Calculated properties

Calculations on SnSiGe₂ (Cm, No. 8) with GFN1-xTB (tight binding) yield a volume of 25.2 Å³ per atom.

Calculations on TiNbCuAl5 (P4/mmm) with r2SCAN meta-GGA yield a density of states within about 0.2 eV of the Fermi level of 0.675 states/eV per atom.

With HSE06 hybrid DFT, we obtain for tetragonal PbTiO3 (P4mm) a theoretical band gap of 3.19 eV.

Calculations on YLuTa₂O₈ (P2, No. 3) (biaxial ε∥ = +2.4%, (010) plane) with DFT (PBEsol) yield a mean electron mass of 1.81 electron masses.

Calculations on SnSi₃C₂Ge₂ (P3m1, No. 156) with revPBE+D3(BJ) (remark: without LO-TO splitting) yield a top optical phonon of 735 cm⁻¹.

With r2SCAN meta-GGA, we obtain for Ca3GeS (Pnma) a mean electron mass of 0.99 electron masses.

Calculations on rutile-type VF₂ (biaxial ε∥ = +1%, (001) plane) with DFT (PBE) yield a net moment of 1.00 μB per atom.

Calculations on In₃GaAlAs₅ (R3m, No. 160) (lattice fixed to that of In₃GaAlP₅) with DFT (PBEsol) yield a mean electron mass of 0.05 electron masses.